Calculations on an O atom (bonded to 3 In and 1 Zn; to 2 In and 2 Zn without the defect; 3.41 Å from the defect) at interstitial H (charge -1; as a hydroxyl; nearest metals Zn at 2.3 Å, Zn at 2.6 Å, In at 2.7 Å, In at 2.7 Å and In at 3.0 Å) in amorphous In-Zn oxide (In:Zn = 5:1) with r²SCAN (remark: not checked against measurements; a learned potential made the glass; it may ionize in a larger cell; metals trap two of the electrons, and in HSE06 such forms are almost never as stable as charge +1; includes a lasting rearrangement of the glass; without the cell's charged background, about 0.2 eV higher per unit of positive charge; with the core hole its sign may differ) yield an initial-state O 1s binding energy relative to the average for oxygen in the defect-free film of -0.41 eV and a ΔEB(O 1s, initial state) with respect to the same site in the defect-free cell of -0.11 eV.

Calculations on an O atom (bonded to 2 In and 2 Zn; 2.58 Å from the defect) at interstitial H (charge -1; as H on metal; nearest metals In at 1.8 Å, In at 2.0 Å, Zn at 2.5 Å, Zn at 2.7 Å and In at 2.9 Å) in amorphous In-Ga-Zn oxide (In:Ga:Zn = 5:1:3) with r²SCAN (remark: not checked against measurements; a learned potential made the glass; usually not the lowest form at this charge; without the cell's charged background, about 0.2 eV higher per unit of positive charge; with the core hole its sign may differ) yield an initial-state O 1s binding energy relative to the average for oxygen in the defect-free film of -0.06 eV and a ΔEB(O 1s, initial state) with respect to the same site in the defect-free cell of 0.03 eV.

Calculations on an O atom (bonded to 3 Ga; 3.04 Å from the defect) at interstitial H (charge +1; as a hydroxyl; nearest metals Ga at 2.3 Å, Ga at 2.3 Å, Ga at 2.5 Å, Ga at 3.3 Å and Ga at 3.3 Å) in amorphous Ga-Zn-O with Ga:Zn = 5:1 with r²SCAN (remark: not checked against measurements; a learned potential made the glass; without the cell's charged background, about 0.2 eV higher per unit of positive charge; with the core hole its sign may differ) yield an initial-state O 1s binding energy relative to the average for oxygen in the defect-free film of 0.37 eV and a ΔEB(O 1s, initial state) with respect to the same site in the defect-free cell of 0.10 eV.

Calculations on an O atom (bonded to 4 In; 3.61 Å from the defect) at interstitial H (charge -1; as a hydroxyl; nearest metals In at 2.6 Å, In at 2.7 Å, In at 2.8 Å, In at 3.5 Å and In at 3.6 Å) in In2O3 in the amorphous phase with r²SCAN (remark: not checked against measurements; a learned potential made the glass; the structure isn't a minimum in HSE06; it may ionize in a larger cell; metals trap two of the electrons, and in HSE06 such forms are almost never as stable as charge +1; includes a lasting rearrangement of the glass; without the cell's charged background, about 0.2 eV higher per unit of positive charge; with the core hole its sign may differ) yield an initial-state O 1s binding energy relative to the average for oxygen in the defect-free film of 0.14 eV and a ΔEB(O 1s, initial state) with respect to the same site in the defect-free cell of -0.07 eV.

Calculations on an O atom (bonded to 3 Ga; 2.87 Å from the defect) at interstitial H (charge +1; as a hydroxyl; nearest metals Ga at 2.4 Å, In at 2.6 Å, Ga at 2.7 Å, Zn at 2.9 Å and Ga at 3.2 Å) in amorphous InGaZnO_x (In/Ga/Zn molar ratio 1/3/2) with r²SCAN (remark: not checked against measurements; a learned potential made the glass; without the cell's charged background, about 0.2 eV higher per unit of positive charge; with the core hole its sign may differ) yield an initial-state O 1s binding energy relative to the average for oxygen in the defect-free film of 0.76 eV and a ΔEB(O 1s, initial state) with respect to the same site in the defect-free cell of 0.14 eV.

With r²SCAN, we obtain for an O atom (bonded to 3 Ga; 3.62 Å from the defect) at an O vacancy with one H 3.0 Å away (charge -1; as H on metal; the missing O was bonded to 2 Ga and 2 Zn; the metals nearest to the vacant site are Ga at 1.1 Å, Ga at 1.7 Å, Zn at 2.5 Å, Ga at 3.2 Å and Zn at 3.4 Å) in amorphous Ga-Zn-O with Ga:Zn = 2:1 (remark: not checked against measurements; a learned potential made the glass; metals trap two of the electrons; includes a lasting rearrangement of the glass; without the cell's charged background, about 0.2 eV higher per unit of positive charge; with the core hole its sign may differ) an initial-state O 1s binding energy relative to the average for oxygen in the defect-free film of 0.34 eV and a ΔEB(O 1s, initial state) with respect to the same site in the defect-free cell of -0.07 eV.

With r²SCAN, we obtain for an O atom (neighbours Ga at 1.83 Å (which has 4 O), Zn at 1.93 Å (5 O), In at 2.27 Å (6 O); H at 2.24 Å; 2.24 Å from the defect) at an O vacancy with one H 2.9 Å away (charge -1; as H on metal; the missing O was bonded to 2 Ga and 1 Zn; the metals nearest to the vacant site are In at 2.1 Å, In at 2.1 Å, Zn at 2.2 Å, Zn at 3.3 Å and Ga at 3.4 Å) in amorphous InGaZnO_x (In/Ga/Zn molar ratio 2/1/2) (remark: not checked against measurements; a learned potential made the glass; it may ionize in a larger cell; metals trap two of the electrons, and in HSE06 such forms are almost never as stable as charge +1; includes a lasting rearrangement of the glass; without the cell's charged background, about 0.2 eV higher per unit of positive charge; with the core hole its sign may differ) an initial-state O 1s binding energy relative to the average for oxygen in the defect-free film of -0.72 eV and a ΔEB(O 1s, initial state) with respect to the same site in the defect-free cell of -1.00 eV.

With r²SCAN, we obtain for an O atom (bonded to 1 In and 2 Zn; to 2 In and 2 Zn without the defect; 3.91 Å from the defect) at interstitial H (charge -1; as H on metal; nearest metals Zn at 1.7 Å, In at 1.9 Å, Zn at 2.2 Å, Zn at 3.3 Å and In at 3.5 Å) in amorphous InGaZnO_x (In/Ga/Zn molar ratio 5/1/6) (remark: not checked against measurements; a learned potential made the glass; usually not the lowest form at this charge; without the cell's charged background, about 0.2 eV higher per unit of positive charge; with the core hole its sign may differ) an initial-state O 1s binding energy relative to the average for oxygen in the defect-free film of 0.10 eV and a ΔEB(O 1s, initial state) with respect to the same site in the defect-free cell of -0.37 eV.